First-principles data

Zr2WMo in P4mm | MACE-MPA-0 (machine-learned potential) | volume: 19.2 Å³ per atom
triclinic Ge₂Bi₂Te₅ in P1 | PET-OMat-S (machine-learned potential) | volume: 34.3 Å³ per atom